Calculated properties

α-ZnP2 [P43212], (103) surface, ending in P over Zn, from the bulk band edges by hybrid DFT (HSE06) -> IP 5.88 eV
trigonal BaPtTeO6 [P312], (11-22) surface, O termination above 2 O, from the bulk band edges by hybrid DFT (HSE06) -> IP 7.01 eV